First-principles data

- L21 AlFe2Ta, external pressure of 16 GPa: HSE06 calculated band gap 1.74 eV
- rhombohedral lead hafnium oxide (space group No. 160): PBEsol bulk modulus 147 GPa [experimental value: PbHfO3 (orthorhombic perovskite, Pbam): bulk modulus 142 GPa]
- triclinic Sn2S3Se (space group No. 2), +1.6% equibiaxial strain in (100), other strain components zero: CHGNet 0.3.0+D3(BJ) (machine-learned potential) lowest optical phonon at the zone centre (negative if imaginary) 47.38 cm⁻¹
- hexagonal Ti6BP2 (space group No. 189): rev-vdW-DF2 volume 13.9 Å³/atom
- tetragonal Ni2Mn3 (space group No. 123): PET-OMat-S (machine-learned potential) (remark: doubtful: it relaxed to a cell whose proportions differ from the given one's by over 8%) shear modulus (Hill average) 56.15 GPa, Young's modulus (Hill average) 146.4 GPa, elastic constant C11 201.3 GPa, elastic constant C12 40.26 GPa, elastic constant C13 122.4 GPa, elastic constant C33 178.1 GPa
- monoclinic Ag2Y2Se3S (space group No. 8): r2SCAN formation energy -1.47 eV/atom
- monoclinic GaAl3S4Se2 (space group No. 8): SevenNet-0 (machine-learned potential) bulk modulus 26 GPa
- tetragonal HgMgGe2P4 (space group No. 82): LDA calculated band gap 0.87 eV
- Mg2Zn2CdO5 (space group Cm): rev-vdW-DF2 volume 12.8 Å³/atom
- cubic InCu4Lu (space group No. 216): WC density of states within about 0.2 eV of the Fermi level 0.112 states/eV per atom
- tetragonal GaZn2Ir4Mg (space group No. 123): PBEsol volume 13.7 Å³/atom
- tetragonal Mn3Ge (space group No. 139), (100)-plane biaxial strain: -0.5%: PBEsol (remark: not the ground state) volume 11.5 Å³/atom
- hexagonal AlYCO (space group No. 186): r2SCAN hole mass (harmonic mean over directions) 0.627 m_e
- orthorhombic InIr2Y2 (space group No. 71), (100)-plane biaxial strain: -1.5%: HSE06 volume 21.0 Å³/atom
- BaSr2SiO5 (space group Fmmm): r2SCAN volume 15.2 Å³/atom
- monoclinic InHg2AgSe2S2 (space group No. 8): PBEsol+D3(BJ) (remark: doubtful: it includes the strain energy of another functional's geometry) energy of mixing from AgHg2InS4 and AgHg2InSe4 in the Cm structure 9.360 meV/atom
- monoclinic CdBa2O3 (space group No. 15): r2SCAN lowest optical phonon at the zone centre (negative if imaginary) 44.58 cm⁻¹, mean electronic relative permittivity 4.150, long-wavelength refractive index (mean over directions) 2.037
- orthorhombic CuScSrTe3 (space group No. 63): r2SCAN bulk modulus 44 GPa
- tetragonal Pb2FeMnLa (space group No. 119): HSE06 (remark: not the ground state) magnetic moment 1.47 μB/atom
- rhombohedral SnAl2MgO6 (space group No. 146), (0001)-plane biaxial strain: +1%: rigid-ion Morse (force field) energy relative to the unstrained cell 2.720 meV/atom, mean in-plane stress, positive in tension 4.413 GPa
- B3As2Sb (space group I-4m2), +1% biaxial strain in the (001) plane: HSE06 calculated band gap 1.42 eV
- tetragonal BeSrSi2As4 (space group No. 82): PET-MAD-S 1.6 (machine-learned potential) volume 23.2 Å³/atom
- trigonal VTaZr2N4 (space group No. 156): PBEsol bulk modulus 294 GPa
- cubic NbTiSrBaO6 (space group No. 216): MACE-MPA-0 (machine-learned potential) (remark: without LO-TO splitting) highest zone-center phonon 667 cm-1
- cubic AuRuHf2 (space group No. 225), in the Hf2RuCu lattice: HSE06 (remark: without LO-TO splitting) highest zone-center phonon 161 cm-1
- rhombohedral CaB2SiO6 (space group No. 148), +2% equibiaxial strain in (11-20), other strain components zero: PBEsol energy relative to the unstrained cell 7.788 meV/atom, mean in-plane stress, positive in tension 6.306 GPa
- TaPd (space group P4/mmm): PBEsol density of states within about 0.2 eV of the Fermi level 0.741 states/eV per atom, mean Fermi velocity 5.191 10⁵ m/s, shear modulus (Hill average) 86.12 GPa, Young's modulus (Hill average) 229.8 GPa, elastic constant C11 416.8 GPa, elastic constant C12 107.9 GPa
- hexagonal InY2RbS4 (space group No. 187), (11-20)-plane biaxial strain: -2%: r2SCAN lowest optical phonon at the zone centre (negative if imaginary) 41.44 cm⁻¹, mean electronic relative permittivity 5.804, long-wavelength refractive index (mean over directions) 2.409
- tetragonal NiPt2W (space group No. 119): PBEsol resistivity times mean free path, ρλ (mean over directions) 10.26 10⁻¹⁶ Ω m², resistivity times mean free path, ρλ (in the basal plane) 8.035 10⁻¹⁶ Ω m², resistivity times mean free path, ρλ (along c) 23.02 10⁻¹⁶ Ω m², Poisson's ratio (Hill average) 0.330, longitudinal speed of sound in a polycrystal 4.922 km/s, transverse speed of sound in a polycrystal 2.480 km/s
- trigonal PbSrLi2Sb2 (space group No. 164): PBEsol formation energy -0.65 eV/atom
- trigonal SnAuSb (space group No. 156), external pressure of 3 GPa: PBEsol volume 23.4 Å³/atom
- hexagonal LuCsS2 (space group No. 194): PBEsol volume 26.6 Å³/atom